compound, space group, theory, result
Mg2PN3, Cmc21, r2SCAN, heat of formation -1.12 eV/atom
Sr2BiCl, R-3m, HSE06, calculated Eg^dir 1.15 eV
Ca2BiI, R-3m, r2SCAN+rVV10, net magnetic moment μ 0.00 Bohr magnetons per atom
Rb2TiBr6, Fm-3m, an optimally tuned hybrid (PBE-based), tuned short-range Hartree–Fock exchange fraction 41.9 %; Wannier spread Ω of the orbital used for tuning 1.85 Å²